Simulation summary

Compound	Space group	Theory	Result
trigonal AlP3O9	P-3c1, #165	r2SCAN + spin-orbit coupling	SOC-induced valence-band spin splitting 0.00 meV; k-linear spin-splitting coefficient of the valence band 0.00 eV Å; CB spin splitting 0.00 meV; SOC-induced spin-splitting parameter α (conduction band) 0.00 eV Å
orthorhombic SrGaAs	Pnma, #62	r2SCAN+rVV10	Ga 4s PDOS per atom integrated over occupied states 1.2; band center ε_4s − EF of occupied Ga states -6.98 eV; Ga 4p PDOS per atom integrated over occupied states 2.1; As 4s PDOS per atom integrated over occupied states 1.6; band center ε_4s − EF of occupied As states -11.01 eV; As 4p PDOS per atom integrated over occupied states 4.3
monoclinic GaCrF5	C2/c, #15	r2SCAN+U	formation energy -2.79 eV atom⁻¹
monoclinic BiCu2RuO6	C2/c, #15	r2SCAN+U	magnitude of the Cu quadrupole coupling constant 75.9 MHz; highest zero-field quadrupole resonance frequency of the Cu nuclei 39.3 MHz; electric field gradient (EFG) Vzz at ruthenium nuclei 3.99 ×10²¹ V/m²; ruthenium electric field gradient (EFG) asymmetry parameter 0.07; magnitude of the Ru quadrupole coupling constant 44.4 MHz; highest zero-field quadrupole resonance frequency of the Ru nuclei 13.3 MHz